Simulation summary

With r2SCAN, we obtain for a Zn atom (bonded to 4 O at 1.93 to 2.00 Å) in amorphous Ga-Zn oxide (Ga:Zn = 1:5) (defect-free, quenched sample 3) (remark: such values missed their lab check; a learned potential made the glass) a quadrupole coupling C_Q of ⁶⁷Zn of 24.8 MHz and a field-gradient asymmetry η of 0.16.

Calculations on the aqueous cleavage of the Si-N bond of SiF2-NH in the ring SiF2NH(SiH2NH) (a cluster model of silicon nitride) by HF with H3O⁺ (3 further explicit waters, etchant at 1 mol/L, its parts already together, associative path) with ωB97M-V/SMD//B3LYP-D4 (remark: this method missed its lab check; in ωB97M-V/SMD it lies below a neighboring minimum, so is no barrier from that side; a structure keeps a stray imaginary mode) yield a Gibbs energy of the second transition state relative to the separated reactants (Si-N breaks, 25 °C) of -85.4 kJ/mol.

With HSE06, we obtain for a complex of a Ga antisite on the As site and a Mg-on-Ga substitution in zinc-blende GaAs (global-minimum configuration found for each charge state) a transition level above the valence band top at a hydrostatic volume change of -1.5% (+3/0) of 0.012 eV and a transition level above the valence band top at a hydrostatic volume change of +1.5% (+3/0) of 0.054 eV.

With r2SCAN, we obtain for a Zn atom (bonded to 3 O; to 4 O without the defect; 1.78 Å from the defect) at an O vacancy (charge 0; the missing O was bonded to 4 Zn; nearest metals Zn at 1.6 Å, Zn at 1.8 Å, Zn at 1.8 Å, Zn at 2.2 Å and Zn at 2.7 Å) in amorphous InZnO_x (In/Zn = 1/5) (remark: such values missed their lab check; a learned potential made the glass; it may ionize in a larger cell) a quadrupole coupling C_Q of ⁶⁷Zn of 12.3 MHz and a field-gradient asymmetry η of 0.84.

Calculations on a complex of a N-on-O substitution and a N-on-O substitution in theta-Al2O3 (charge +1, spin 1/2, on the O site with 3 Al at a mean 1.79 Å and the O site with 3 Al at a mean 1.79 Å, about C2h symmetry, nucleus: O with 3 Al at 1.76 to 1.88 Å, 2.96 Å from the atom with the most spin, mean of 4 alike) with r2SCAN on HSE06 geometries (remark: this charge is never the stable one; in a test radical the isotropic part was over 25% off the all-electron value) yield an isotropic ¹⁷O hyperfine coupling a of -1.14 MHz and an axial ¹⁷O hyperfine coupling b (A∥ = a + 2b) of -1.73 MHz.

Calculations on gaseous Li(OAc) (name: (acetato)lithium) with binary-encounter-Bethe (BEB) theory on G0W0 levels//ωB97X-D3(BJ) (remark: not checked against measurements) yield a total electron-impact ionization cross section at 100 eV of 9.82 Å², a total electron-impact ionization cross section at 200 eV of 8.11 Å², a total electron-impact ionization cross section at 500 eV of 4.92 Å² and a total electron-impact ionization cross section at 1000 eV of 3.03 Å².

Calculations on an O atom (bonded to 3 Ga; 3.66 Å from the defect) at interstitial H (charge -1; as a hydroxyl; nearest metals Ga at 2.3 Å, Ga at 2.5 Å, Ga at 2.6 Å, Ga at 2.7 Å and Ga at 2.9 Å) in amorphous InGaO_x (In/Ga = 1/5) with HSE06 on r2SCAN geometries (remark: such values missed their lab check; a learned potential made the glass; metals trap two of the electrons, and in HSE06 such forms are almost never as stable as charge +1; includes a lasting rearrangement of the glass) yield a quadrupole coupling C_Q of ¹⁷O of 5.44 MHz.

Calculations on a complex of a C-on-O substitution and a Sn-on-In substitution in bixbyite In2O3 (global-minimum configuration found for each charge state) with r2SCAN (remark: the pair may not be bound; the supercell may bias an open shell's anisotropy; not checked against measurements) yield a lowest principal value of the elastic dipole (positive if it expands the crystal) (charge +2, Fermi level at the valence band top) of -1.5 eV, a middle principal value of the elastic dipole (positive if it expands the crystal) (charge +2, Fermi level at the valence band top) of 5.9 eV and a highest principal value of the elastic dipole (positive if it expands the crystal) (charge +2, Fermi level at the valence band top) of 12.8 eV.

With DD-r2SCAN + one-dimensional multiphonon theory with HSE06 coupling, we obtain for a C-on-O substitution in baddeleyite (ZrO2) (3-fold Zr-coordinated O site, mean distance 2.09 Å, total magnetic moment 1 μB for q = +1 and 0 μB for q = 0, metastable configuration for q = 0) (remark: one charge is never the lowest (negative U); other routes probably dominate; depends on where the coupling is taken; such values missed their lab check badly, and real capture can be far faster) a direct multiphonon capture cross-section at 300 K (electron capture at charge +1) of 2.7e-18 cm².

With HSE06 ΔSCF on r2SCAN+rVV10 geometries, we obtain for a surface Cu atom (bonded to O; 1.1 Å below the adsorbate-free surface's top heavy atom; one of 2 alike) beside reacted NF3 (split into NO (with O from the slab, with no bond to the surface) and 3 × F (on Cu)) on Cu2O(111) (clean surface) (coverage 0.81 × 10¹⁴ cm⁻²) (remark: its lab check passed, but had no case like this; another termination may be more stable; the surface is metastable, as it has a lower form; includes a rearrangement of the slab; its calibration, in a metal, may not carry over; other products may be lower; less sure, as electrons probably drifted into a level that the hole pulls down; less sure for a transition metal in a compound) a core-level Cu 2p3/2 binding energy (from the vacuum level of the adsorbate-free surface, calibrated to one measured line) of 937.44 eV.

Calculations on the gas-phase dissociative ionization e⁻ + CrCp(OH) → CrCp + OH⁺ + 2 e⁻ with ωB97M-V//ωB97X-D3(BJ) (remark: not checked against measurements) yield a thermochemical threshold energy at 0 K of 17.41 eV.

Calculations on a B-on-In substitution in rhombohedral GaInZnO4 [R3m, rhombohedral] (charge state +3, 1 unpaired e⁻, B relaxed off-site, ordered model, free-carrier scattering excluded, N_d = 1×10²⁰ cm⁻³, averaged over directions) with PBEsol (partly with r2SCAN force constants) + T-matrix and Boltzmann transport (remark: the same calculation in r2SCAN missed its lab check on dopants that give free carriers; leaves out scattering by the defect's spin or reorientation; the real, disordered material conducts heat much less well) yield a lattice thermal conductivity at 300 K (with only the defect's mass change) of 21.1 W/(m K).

Calculations on a bilayer of MoSSe (Se-Mo-S from the bottom) on MoSSe (S-Mo-Se from the bottom) in AbA BcB stacking (under a vertical pressure of 2 GPa, sites lettered from the bottom, anions in capitals) with LDA (remark: not checked against measurements) yield an interlayer spacing between the facing atomic planes of 2.903 Å, an electrostatic potential step (vacuum above minus below) of -75.4 mV, an interlayer shear mode of rigid layers of 27.7 cm-1, an interlayer breathing mode of rigid layers of 44.2 cm-1, a splitting of the top two valence bands at K of 96 meV and a mean electrostatic potential at the upper layer's atoms minus the lower's of -69.0 mV.

With ωB97M-V/C-PCM//B3LYP-D4, we obtain for the aqueous cleavage of the Ge-Ge bond of Ge(OGeH3)2(GeH3)-GeH3 (a cluster model of germanium under its native oxide) by water (model with 3 extra explicit waters, reacting associatively in pure water) (remark: this method missed its lab check; in ωB97M-V/SMD it lies below a neighboring minimum, so is no barrier from that side) a Gibbs energy of the first transition state relative to the separated reactants (Ge-O forms and 2 H transfers, 25 °C) of 102.3 kJ/mol and a Gibbs energy of the third transition state relative to the separated reactants (H transfer, 25 °C) of 123.5 kJ/mol.

Calculations on a surface Al atom (bonded to 3 N, and to F of the adsorbate; 0.1 Å above the adsorbate-free surface's top heavy atom; one of 3 alike) beside reacted hexafluorobutadiene (split into 3 × F (on Al) and C4F3 (on Al and N)) on AlN(10-10) (clean surface) (coverage 1.08 × 10¹⁴ cm⁻²) with r2SCAN+rVV10 (remark: other products may be lower) yield a shortest bond length Al-N of 1.87 Å, a longest bond length Al-N of 1.94 Å and a bond length Al-F (to the adsorbate) of 1.67 Å.

With HISS, we obtain for a N-on-O substitution in anatase TiO2 (M_tot = 1 μ_B at q = +2, M_tot = 0 μ_B at q = +1, metastable state at q = +2) (remark: one charge is never the lowest (negative U); the host also self-traps holes; such values missed their lab check) a vertical emission energy if radiative (hole capture at charge +1) of 1.58 eV and a vertical photoionization energy (hole release from charge +2) of 4.44 eV.

Calculations on a pair of substitutional manganese (replacing cobalt) and interstitial oxygen atoms in cubic Co [Fm-3m, cubic] (108-site supercell, pair separation 1.94 Å, 4 common host neighbors, O coordinated by 5 Co) with r2SCAN yield a change in the relaxation volume on pairing of -0.1 Å³, a largest displacement of a host atom of 0.19 Å, a Bader charge of Mn of 0.63 e, a shortest Mn-Co distance of 2.47 Å, a displacement of Mn off the lattice site of 0.13 Å and a Bader charge of O of -1.19 e.

With RPBE on r2SCAN geometries, we obtain for Sc diffusing by the vacancy mechanism in cubic TiRu [Pm-3m, cubic] (substituting for Ti, as a complex with a vacant Ti site) (remark: not checked against measurements; an upper bound; activation energies built on it missed their lab check) a migration barrier (in all three dimensions) of 2.39 eV and a top of the highest hop in which the guest moves (above the lowest guest-vacancy pair) of 1.99 eV.

With rev-vdW-DF2, we obtain for the reaction BH3* → BH2* + H* on Rh(111) precovered with 1.3 hfac per nm² (1.57 nm² cell, hfac: hexafluoroacetylacetonate) a B-H distance in the transition state (breaking bond) of 2.12 Å, a magnitude of the transition state's imaginary frequency (rigid slab) of 181 cm-1, a net Bader charge on the adsorbate in the transition state of 0.16 e and a zero-point correction to the forward barrier of -0.07 eV.

With PBEsol (partly with r2SCAN force constants) + T-matrix and Boltzmann transport, we obtain for a Cr-on-Ge substitution in zinc-blende GeSi [F-43m, cubic] (ordered cell, 1 × 10²⁰ defects per cm³, each with charge -1 and 3 unpaired electrons, no phonon scattering by free carriers) (remark: the same calculation in r2SCAN missed its lab check on dopants that give free carriers; leaves out scattering by the defect's spin or reorientation; rough, as its electronic state depends on the k-points; the real, disordered material conducts heat much less well) a mean phonon-defect scattering rate (0.5 THz) of 3.1 ns⁻¹, a mean phonon-defect scattering rate (1 THz) of 910 ns⁻¹, a mean phonon-defect scattering rate (1.5 THz) of 58 ns⁻¹, a mean phonon-defect scattering rate (2 THz) of 52 ns⁻¹, a mean phonon-defect scattering rate (3 THz) of 82 ns⁻¹ and a mean phonon-defect scattering rate (4 THz) of 75 ns⁻¹.

With r2SCAN on HSE06 geometries, we obtain for a complex of a F-on-O substitution and an Y-on-Zr substitution in ZrHfO4 [Pc, monoclinic] (polar orthorhombic phase, Hf and Zr in alternate (001) planes, charge +1, spin 1/2, on the O site with 1 Hf and 2 Zr at a mean 2.11 Å, about C1 symmetry, nucleus: Hf with 7 O at 2.09 to 2.24 Å, 2.12 Å from the atom with the most spin) (remark: a lower, rearranged state exists; the isotropic part lacks core polarization) an isotropic ¹⁷⁷Hf hyperfine coupling a of -18.1 MHz and an axial ¹⁷⁷Hf hyperfine coupling b (A∥ = a + 2b) of -0.56 MHz.

With HSE06 on r2SCAN geometries, we obtain for an In atom (bonded to 6 O; 3.59 Å from the defect) at an O vacancy with one H 2.9 Å away (charge -1; as H on metal; the missing O was bonded to 2 In, 1 Ga and 1 Zn; the metals nearest to the vacant site are In at 1.4 Å, Ga at 1.7 Å, In at 2.5 Å, Zn at 2.5 Å and In at 3.6 Å) in amorphous indium gallium zinc oxide with an atomic ratio of In:Ga:Zn = 3:1:1 (remark: such values missed their lab check, which had only other elements; a learned potential made the glass; metals trap two of the electrons, and in HSE06 such forms are almost never as stable as charge +1) a quadrupole coupling C_Q of ¹¹⁵In of 100 MHz.

Calculations on 2H-MoSe2:O (P63/mmc, [O] = 6.7×10²⁰ cm⁻³, 2.08% of Se sites) (layered bulk crystal, periodic neutral dopants, pristine r2SCAN+rVV10 cell, no SOC) with TASK on r2SCAN+rVV10 geometries (remark: not checked against measurements) yield a shift of the valence band edge on doping (aligned at the host's cores) of 0.040 eV, a spectral weight kept by the valence band edge of 96 %, a share of the valence band edge on O of 1.3 %, a shift of the conduction band edge on doping (aligned at the host's cores) of 0.037 eV, a spectral weight kept by the conduction band edge of 87 % and a share of the conduction band edge on O of 0.4 %.

Calculations on the surface step Al(CH3)2Cl(ads) → Al(CH3)Cl(ads) + CH3(ads) on Al/Ir-terminated IrAl(110) with a preadsorbed F coverage of 9.8 nm⁻² (in-plane cell area 1.02 nm²) with harmonic transition-state theory on rev-vdW-DF2 (remark: this method missed its lab check on clean surfaces' barriers; the layer has a lower arrangement that the search missed; the barrier may be too high, as the path starts above the reactants' lowest state; the saddle has no imaginary mode on a rigid slab; the surface itself rearranges; the layer rearranges into a higher form than its reference, and a lower one may exist; the search may have missed a lower arrangement of the layer; may include a further rebuilding of the surface; an earlier saddle may be higher; may be too fast, as any rise to the separated fragments isn't counted; further bonds break past the saddle) yield a log10 of the reaction probability per collision from the gas (300 °C, if the layer doesn't block it) of 0.0.